Computed values

With HSE06 on r²SCAN+rVV10 geometries, we obtain for rock salt AlN with Zn on 8.33% of the cation sites and O on 8.33% of the anion sites (stress-free, one quasi-random Al44Zn4N44O4 cell) (remark: this method missed its lab check) a calculated band gap (counting any defect levels) of 5.7 eV.
With HSE06 on r²SCAN+rVV10 geometries, we obtain for the polar o-phase of Hf0.5Zr0.5O2 (Pca2₁) (biaxially strained (0%) (111) film, single Hf16Zr16O64 SQS, coherent polarization reversal, O-crossing path through Pbcm (cation planes traversed)) a calculated band gap (at the transition state) of 5.7 eV.
Calculations on polar orthorhombic (Pca21) ZrO2 with S on 3.12% of the anion sites (fully relaxed Zr32O62S2 supercell) with LDA (remark: not checked against measurements) yield a calculated band gap (counting any defect levels) of 2.4 eV.
Calculations on (Ca, Zr)-codoped w-GaN with Ca on 16.7% and Zr on 16.7% of cation sites (fully relaxed Ga32Ca8Zr8N48 supercell, one special quasi-random structure) with HSE06 on r²SCAN+rVV10 geometries (remark: this method missed its lab check) yield a calculated band gap (counting any defect levels) of 2.5 eV.
Calculations on ZrO2:Ti (Pca2₁, Ti on 25% of cation sites) (zero stress, single Zr24Ti8O64 SQS, homogeneous polarization switching via Pbcm, O ions crossing the cation planes) with HSE06 on r²SCAN+rVV10 geometries yield a calculated band gap (at the transition state) of 4.3 eV.
With LDA, we obtain for monoclinic (P21/c) HfO2 with Ti on 6.25% of the cation sites (clamped to the polar phase's (001) plane at -2% biaxial strain, in its own lowest orientation, one quasi-random Hf30Ti2O64 cell) (remark: not checked against measurements) a calculated band gap (counting any defect levels) of 3.1 eV.
With r²SCAN+rVV10, we obtain for wurtzite-structure ZnO with 25% of its cation sites occupied by Ca ((0001)-oriented film at -1% biaxial strain, single Zn36Ca12O48 special quasirandom structure) (remark: the same calculation in HSE06 missed its lab check) a calculated band gap (counting any defect levels) of 1.9 eV.
With HSE06 on r²SCAN+rVV10 geometries, we obtain for polar orthorhombic ZrO2 (space group Pca2_1) with 3.12% of the cations replaced by Lu and 3.12% by Nb (zero external stress, one special quasi-random Zr30LuNbO64 cell, domain-wall-free switching with interchange of the spacer and polar layers) (remark: the band's highest image may be no saddle; another path to the same state is lower) a calculated band gap (at the transition state) of 5.2 eV.
With HSE06 on r²SCAN+rVV10 geometries, we obtain for La-doped polar orthorhombic Hf0.5Zr0.5O2 (Pca2₁) with La on 6.25% of cation sites and charge-compensating vacancies on 1.56% of O sites (coherent with the (001) plane of the polar phase at +2% biaxial strain, in its own most stable orientation, one SQS supercell (Hf15Zr15La2O63)) (remark: not checked against measurements) a calculated band gap (counting any defect levels) of 5.0 eV.
With HSE06, we obtain for tetragonal (P42/nmc) ZrO2 with Ti on 9.38% of the cation sites (stress-free, one quasi-random Zr29Ti3O64 cell) (remark: not checked against measurements) a calculated band gap (counting any defect levels) of 5.2 eV.
Calculations on a perovskite SrTiO3 supercell of 4 formula units with 2 Sr replaced by Nd and another 1 Sr removed (lowest-energy configuration in the search, zero-stress geometry, symmetry Cm) with HSE06 on r²SCAN+rVV10 geometries (remark: not checked against measurements; 4f levels left out) yield a calculated band gap of 3.8 eV.
Measurements on GeO2 (P42/mnm) find a band gap of 4.68 eV (rutile). With G0W0@PBEsol on r²SCAN+rVV10 geometries, we obtain for rutile GeO2 (remark: not checked against measurements) a calculated band gap of 4.2 eV.
With r²SCAN+rVV10, we obtain for Hf0.5Zr0.5O2 in the tetragonal P42/nmc phase with 6.25% gallium and 6.25% tantalum substitution on the cation sublattice (fully relaxed Hf14Zr14Ga2Ta2O64 supercell, one special quasi-random structure) (remark: not checked against measurements; the tetragonal cell is distorted, and is tetragonal only on average) a calculated band gap (counting any defect levels) of 4.2 eV.
Calculations on ZrO2 in the tetragonal P42/nmc phase with 6.25% gallium and 6.25% tantalum substitution on the cation sublattice (fully relaxed Zr28Ga2Ta2O64 supercell, one special quasi-random structure) with HSE06 on r²SCAN+rVV10 geometries (remark: not checked against measurements) yield a calculated band gap (counting any defect levels) of 5.5 eV.
Calculations on P42/nmc tetragonal Hf0.5Zr0.5O2, Sr on 3.12% of cation sites, compensating O vacancies on 1.56% of O sites (coherent with the (001) plane of the polar phase at +1% biaxial strain, in its own most stable orientation, one SQS supercell (Zr16Hf15SrO63)) with LDA (remark: not checked against measurements; the tetragonal cell is distorted, and is tetragonal only on average) yield a calculated band gap (counting any defect levels) of 3.9 eV.
Calculations on NbOI2-structured monolayer NbOCl2 (subjected to -4% biaxial strain, after structural optimization of a polar input geometry) with PBEsol with spin-orbit coupling (remark: not checked against measurements; it has no polar well) yield a calculated band gap of 0.6 eV.
Calculations on polar orthorhombic (Pca21) ZrO2 with Ba on 3.12% of the cation sites and compensating vacancies on 1.56% of the O sites (clamped to the polar phase's (111) plane at -3% biaxial strain, in its own lowest orientation, one quasi-random Zr31BaO63 cell) with LDA (remark: not checked against measurements) yield a calculated band gap (counting any defect levels) of 3.6 eV.
Calculations on TiO2 crystallized in the anatase phase (I41/amd, stress-free) with HSE06 on r²SCAN+rVV10 geometries (remark: not checked against measurements) yield a calculated band gap of 3.7 eV.
With r²SCAN+rVV10, we obtain for wurtzite-structure ZnO with 66.7% of its cation sites occupied by Mg ((0001)-oriented film at -2% biaxial strain, single Mg32Zn16O48 special quasirandom structure) (remark: the same calculation in HSE06 missed its lab check) a calculated band gap (counting any defect levels) of 3.0 eV.
With r²SCAN, we obtain for monoclinic (P21/c) HfO2 with Ba on 3.12% of the cation sites and compensating vacancies on 1.56% of the O sites (clamped to the polar phase's (001) plane at -2% biaxial strain, in its own lowest orientation, one quasi-random Hf31BaO63 cell) (remark: not checked against measurements) a calculated band gap (counting any defect levels) of 4.6 eV.
With HSE06 on r²SCAN+rVV10 geometries, we obtain for wurtzite-structure GaN with 16.7% of its cation sites occupied by B ((0001)-oriented film at 0% biaxial strain, single Ga40B8N48 special quasirandom structure) (remark: this method missed its lab check) a calculated band gap (counting any defect levels) of 3.6 eV.
With HSE06, we obtain for polar orthorhombic (Pca21) HfO2 with Y on 12.5% of the cation sites and compensating vacancies on 3.12% of the O sites (stress-free, one quasi-random Hf28Y4O62 cell) (remark: not checked against measurements) a calculated band gap (counting any defect levels) of 5.5 eV.
With LDA, we obtain for wurtzite AlN with Ca on 8.33% of the cation sites and Ti on 8.33% of the cation sites ((0001) film at 0% biaxial strain, one quasi-random Al40Ca4Ti4N48 cell) (remark: the same calculation in HSE06 missed its lab check) a calculated band gap (counting any defect levels) of 1.7 eV.
With r²SCAN, we obtain for wurtzite-structure GaN with 16.7% of its cation sites occupied by La (fully relaxed Ga40La8N48 supercell, one special quasi-random structure) (remark: the same calculation in HSE06 missed its lab check) a calculated band gap (counting any defect levels) of 1.7 eV.